{"formula": "Sc2PSe", "sg": "R-3m", "xc": "r2SCAN meta-GGA", "width of hyperbolic range [eV]": 0.31, "mean interband ε2 from 800 to 2500 nm": 3.5}
{"formula": "La2Mg4IrCu", "sg": "Amm2", "xc": "r2SCAN meta-GGA", "width of hyperbolic range [eV]": 0.00, "mean interband ε2 from 800 to 2500 nm": 36}